DFT results

Formula & Symmetry & Case & Theory & Remark & Result \\
\hline
MoC & No. 187 & substitutional W on the Mo site & r²SCAN & not checked against measurements & solution energy (against bulk W and bulk Mo) -0.03 eV \\
InGaZnO₄ (space group R3m) doped with 1.4×10²¹ cm⁻³ Te on 11.1% of the Ga sites & - & Ga–Zn layer-segregated crystal, periodically repeated neutral dopant, fixed undoped r2SCAN cell, mirror-only (m) site & r²SCAN & not checked against measurements; another form is close in energy, and other methods may prefer it & magnetic moment per dopant 1 μB; mean linear lattice strain if the cell were freed 0.648 %; lattice strain along c if the cell were freed 0.130 %; lattice strain perpendicular to c if the cell were freed 0.907 %; linear lattice strain per dopant density 4.75 Å³; calculated change in the band gap from the dopants' lattice strain alone -0.062 eV \\
CO₂* on Al-terminated RuAl(100) precovered by CO* at 11.2 nm⁻² & - & 1.07 nm² surface supercell & rev-vdW-DF2 & an adsorbed state may be short-lived & net Bader charge on the adsorbate 0.00 e; work function change on adsorption 0.01 eV; highest harmonic wavenumber of the adsorbate 2343 cm-1 \\
AbA-BcB-AbA-BcB-CaC-AbA-stacked 6L MoS₂ & - & sites labeled bottom to top, uppercase for anions and lowercase for cations & optB86b-vdW & not checked against measurements & lattice constant (fixed at the lone layer's) 3.161 Å; electrostatic potential step (vacuum above minus below) -178.0 mV; out-of-plane 2D polarization (positive upward) -1.576 pC/m \\
F-43m InSb host with carbon incorporated at 1.56% of the antimony lattice positions (2.3×10²⁰ cm⁻³) & - & periodically arranged neutral impurities, cell dimensions from r2SCAN+rVV10 for the undoped crystal, no spin-orbit interaction & LAK on r2SCAN geometries & not checked against measurements & Fermi level below the valence band edge (undoped host with as many holes in rigid bands) 0.126 eV; density of states at the Fermi level (undoped host with as many holes in rigid bands) 2.8e+21 per eV per cm³ \\
ordered Hf₀.₅Zr₀.₅O₂ & No. 7 & substitutional Ta on the Hf site paired with substitutional Y on the Hf site, polar orthorhombic phase, Hf and Zr in alternate (001) planes, charge +1, spin 1/2, about C1 symmetry, nucleus: Ta with 7 O at 1.93 to 2.20 Å, part of the defect, 4.32 Å from the atom with the most spin & DD-PBE0 on HSE06 geometries & transition-metal guests' couplings missed their lab check; a lower, rearranged state exists; the isotropic part lacks core polarization & axial ¹⁸¹Ta hyperfine coupling b (A∥ = a + 2b) 0.38 MHz \\
intermediate in the gas-phase oxidative addition of GeH₄ to PtCl₂(CO) to give PtH(GeH₃)Cl₂(CO) & - & in the singlet state, with the new bonds and those yet to be cleaved & ωB97M-V//ωB97X-D3(BJ) & not checked against measurements & enthalpy at 298 K relative to the separated reactants -100.6 kJ/mol \\
elementary step CH₃CH(CH₃)OH* → CH₃C(CH₃)OH* + H* on CO-covered Ir(111) with 7.8 preadsorbed CO per nm² & - & 1.03 nm² surface supercell & harmonic transition-state theory on rev-vdW-DF2 & this method missed its lab check on clean surfaces' barriers; the layer rearranges into a higher form than its reference, and a lower one may exist; the barrier may be too high, as the path starts above the reactants' lowest state; the barrier may be too low, as DFT didn't follow the whole path; may be too fast, as any rise to the separated fragments isn't counted & log10 of the forward rate constant in s⁻¹ (200 °C) 7.2; log10 of the forward rate constant in s⁻¹ (300 °C) 8.3; log10 of the forward rate constant in s⁻¹ (400 °C) 9.0 \\
clean InP(110) surface & - & etch step *PH2 + *PH → *P + PH3(g) (PH3 forming from PH2 and a neighbouring PH; once the site has reacted with 3 HBr), surface unit cell of 1.47 nm² & HSE06-D3(BJ)//r2SCAN+rVV10 & not checked against measurements; a higher saddle may lie on the way; the initial surface may have a lower form; the reference surface relaxed to a lower form; the saddle covers only a later part of the step & activation barrier 0.96 eV \\
amorphous mixed oxide of indium, gallium and zinc in the atomic proportions 1:1:2 & - & O atom (bonded to 2 In and 2 Zn; 3.63 Å from the defect) at an O vacancy holding one H (charge +1; as H on metal; the missing O was bonded to 1 Ga and 2 Zn; nearest metals Ga at 1.9 Å, Zn at 1.9 Å, Zn at 2.5 Å, Ga at 3.3 Å and Zn at 3.4 Å) & r²SCAN & such values missed their lab check; a learned potential made the glass & quadrupole coupling C_Q of ¹⁷O 3.42 MHz; field-gradient asymmetry η 0.64 \\
a bilayer of WSiGeN4 (N-Si-N-W-N-Ge-N from the bottom) in AbBcBbA BaAcAaB stacking & - & sites lettered from the bottom, anions in capitals & rev-vdW-DF2 with spin-orbit coupling & not checked against measurements & calculated band gap 1.06 eV \\
β-Si3N4(0001) with 6.0 F and 6.0 NH per nm² & - & O atom (bonded to C and Hf; accepting an H bond from N; one of 4 alike) of intact adsorbed Hf(OMe)4, coverage 0.67 per nm² & PBEsol ΔSCF on r2SCAN+rVV10 geometries & its lab check passed, but had no case like this; at best metastable, as a reacted form is lower & core-level O 1s binding energy (from the vacuum level of the adsorbate-free surface, calibrated to one measured line) 536.41 eV \\
hexagonal La₂O₃ & No. 164 & substitutional Si on the La site paired with an O vacancy, charge +3, on the O site with 6 La at 2.73 Å and the O site with 4 La at 2.37 to 2.45 Å, atom: O with 1 Si at 1.68 Å and 3 La at 2.45 to 2.51 Å, 1.7 Å from the defect & r2SCAN ΔSCF & such values missed their lab check & core-level O 1s binding-energy shift (relative to the same site in the perfect crystal) 1.62 eV; core-level O 1s binding-energy shift (relative to the mean over O's sites in the perfect crystal) 1.75 eV; initial-state part of the O 1s shift (relative to the same site in the perfect crystal) 0.98 eV; final-state (screening) part of the O 1s shift (relative to the same site in the perfect crystal) 0.64 eV \\
atomic F on the Al/Ni-terminated NiAl(110) surface & - & the most weakly bound atom of an adsorbed layer of 5.7 F atoms/nm² (4 per cell), with the others left on the surface, most stable site & rev-vdW-DF2 & - & height of F above the clean surface's top atoms 1.91 Å; distance from F to the nearest Al 1.70 Å; distance from F to the nearest other F of the layer 4.16 Å; Bader charge of F -0.85 e \\
amorphous mixed oxide of indium, gallium and zinc in the atomic proportions 10:1:1 & - & O atom (bonded to 4 In; 2.86 Å from the defect) at an O vacancy holding one H (charge -1; as H on metal; the missing O was bonded to 4 In; nearest metals In at 2.0 Å, In at 2.4 Å, Zn at 2.6 Å, In at 2.8 Å and In at 2.8 Å) & HSE06 on r2SCAN geometries & such values missed their lab check; a learned potential made the glass; it may ionize in a larger cell; metals trap two of the electrons, and in HSE06 such forms are almost never as stable as charge +1; includes a lasting rearrangement of the glass & quadrupole coupling C_Q of ¹⁷O -4.20 MHz \\
RuO2 & P42/mnm & P trapped at a vacancy of Ru, P next to 6 O, including the vacancy's formation, P taken from PH3 with release of H2, removed Ru referred to the pure element & r²SCAN & not checked against measurements; run without spin, though r2SCAN would give the crystal moments & solution energy (without zero-point energy) -1.80 eV; solution energy (with zero-point energy) -1.97 eV \\
HfO₂ & No. 29 & substitutional Sr on the Hf site paired with substitutional Sr on the Hf site, spin-1 center in the 0 charge state, symmetry close to C1 & HSE06 & the electron may be partly the host's own & net spin on all the Hf atoms -0.05 electrons; net spin on all the O atoms 2.02 electrons; net spin on all the Sr atoms 0.03 electrons \\
amorphous gallium-zinc oxide (1:2 Ga:Zn) & - & O atom (bonded to 1 Ga and 2 Zn; 3.08 Å from the defect) at interstitial H (charge -1; as H on metal; nearest metals Zn at 1.6 Å, Zn at 1.6 Å, Ga at 3.0 Å, Zn at 3.5 Å and Zn at 3.6 Å) & r²SCAN & not checked against measurements; a learned potential made the glass; usually not the lowest form at this charge; includes a lasting rearrangement of the glass; without the cell's charged background, about 0.2 eV higher per unit of positive charge; with the core hole its sign may differ & initial-state O 1s binding-energy shift (relative to its element's mean in the defect-free film) -0.49 eV; initial-state O 1s binding-energy shift (relative to the same atom without the defect) 0.13 eV \\
a-Ga₂O₃ & - & Ga atom (bonded to 4 O at 1.82 to 1.90 Å), pristine structure from quench run 7 & r2SCAN with semicore states & such values missed their lab check; a learned potential made the glass & quadrupole coupling C_Q of ⁷¹Ga 22.3 MHz \\
clean AlN(0001)-2×2 with Al adatoms & - & reaction AsH3(g) → AsH2* + H* (dissociative adsorption; AsH2 goes to the Al rest atom and H to the Al adatom) at an adatom and the nearest rest atom (bare Al and bare Al), 1.00 nm² cell & RPBE//r2SCAN+rVV10 & r2SCAN+rVV10 missed its lab check on barriers; one fragment hasn't reached its own site; other bonds change too & reverse barrier 1.49 eV \\
cubic BAs & No. 216 & substitutional Sc on the B site, total spin moment of 1 μB in the +1 charge state and 0 μB in the 0 charge state & HISS & it has rearranged away from the named sites; one vibration describes it poorly; such values missed their lab check & effective phonon energy (charge +1, along the +1/0 configuration coordinate) 19 meV; Huang Rhys factor (charge 0, from the geometry of charge +1) 24; effective phonon energy (charge 0, along the +1/0 configuration coordinate) 19 meV; emission width at 0 K (electron capture at charge +1) 0.10 eV \\
chlorinated α-Al₂O₃(0001) with 5.1 terminal Cl/nm² and 5.1 bridging OH/nm² & - & reaction O-H* + Ti(OiPr)4 → O-Ti(OiPr)3* + iPrOH (first ligand exchange), surface cell area 1.37 nm² & r2SCAN+rVV10 & not checked against measurements & reaction energy (from the separated reactants to the separated products) -0.29 eV; reaction energy (from the separated reactants to the separated products, at the best site found) -0.45 eV; reaction energy (from the separated reactants to the adsorbed products, before desorption) -0.70 eV; desorption energy of the gaseous product 0.41 eV \\
amorphous In-Zn oxide (In:Zn = 1:5) & - & Zn atom (bonded to 4 O; 3.71 Å from the defect) at interstitial H (charge -1; as H on metal; nearest metals Zn at 1.7 Å, Zn at 1.8 Å, Zn at 2.2 Å, Zn at 2.7 Å and Zn at 2.7 Å) & LAK on r2SCAN geometries & such values missed their lab check; a learned potential made the glass; usually not the lowest form at this charge & quadrupole coupling C_Q of ⁶⁷Zn 17.1 MHz \\
Ca-Sn co-doped wurtzite AlN with 8.33% Ca and 8.33% Sn on the cation sites & - & zero stress, single Al₄₀Ca₄Sn₄N₄₈ SQS, homogeneous polarization switching via the nonpolar h-BN-like phase & r²SCAN & the same calculation in r2SCAN+rVV10 missed its lab check; real films switch at far lower fields & intrinsic coercive field from the path's steepest slope (forward) 30.0 MV/cm; intrinsic coercive field from the path's steepest slope (backward) 28.6 MV/cm \\